Calculated properties

F (#69), at 1 GPa
functional: r²SCAN+D3(BJ)
remark: doubtful: two programs disagree under rVV10
mean atomic volume: 13.1 Å3/atom

Ge1 O4 Si1 (#109)
functional: r2SCAN
mean atomic volume: 8.5 Å3/atom

O2 Ti3 V1 Zr2 (#44)
functional: HSE06
mean atomic volume: 14.2 Å3/atom

Al1 Li2 (#12)
functional: PET-OMAD-S (machine-learned potential)
mean atomic volume: 16.7 Å3/atom